Simulation summary

compound	space group	case	theory	result
Ir$_7$Ni$_2$Sr$_3$	R-3m	Ir-193 Moessbauer spectrometry	DFT (r2SCAN)	mean isomer shift against Ir metal 1.28 mm/s
TlAuS2	P4/mbm	-	r²SCAN+rVV10	nearest neighbours (Au–S) 2.36 Å; nearest neighbours (Tl–S) 3.33 Å
AuNbTa$_2$	P4/mmm	-	DFT (r2SCAN)	interband ε2 (3 eV) 16; interband ε2 (5 eV) 13
Pd$_4$Yb$_3$Ge$_4$	Immm	-	DFT (r2SCAN)	density 10.1 g/cm³
InAu$_4$	P2$_1$/c	-	DFT (r2SCAN)	formation energy -0.1 eV/atom
NbMg$_2$Li$_3$O$_6$	Fddd	-	hybrid DFT (HSE06)	theoretical band gap 5.3 eV
YSnF7	P21	-	DFT (r2SCAN)	electron mass (at 3° from [10−1]) 0.79 m_e; electron mass (along b) 0.82 m_e; electron mass (at 15° from [101]) 0.95 m_e
Ga$_5$MgO$_8$	F-43m	-	DFT (r2SCAN)	bulk modulus 182 GPa